the NaCl-type BaTe(110) surface (14.7 Å thick film) was studied in HSEsol, where its calculated minimum direct band gap equals 2.042 eV.
Within HSE03, the La2Si3N4O3(100) surface in P-42_1m (11.7 Å thick film) is found to have a calculated minimum direct band gap of 2.768 eV.
Within PET-OMat-S (machine-learned potential), VSiC2 in R3m is found to have a minimum optical phonon frequency ω_min at the Γ point (imaginary modes negative) of 164.8 cm-1.
VWSi4 in Cmmm was studied in PBEsol, where its bulk modulus B0 equals 205 GPa.